Calculated properties

When Sc on Ga's site next to a vacancy of Ga in wurtzite GaN in P63mc (charge -2, spin 1/2, about C1 symmetry, nucleus: Sc with 4 N at 1.94 to 2.17 Å, part of the defect, 4.59 Å from the atom with the most spin) is calculated with r2SCAN on HSE06 geometries, the local spin population from Voronoi analysis is 0.001 electrons.